According to r2SCAN, MgCr2S4 [Fd-3m] has an energy lowering from the most stable collinear to a spiral spin structure of 0.0 meV per magnetic atom, a spin-spiral rotation angle per unit length of 0 ° per nm, an angle away from parallel or antiparallel alignment for the spiral's nearest rotating spins of 0.00 ° and a fractional lowering of the spin-twist energy by competing exchange of 60 %.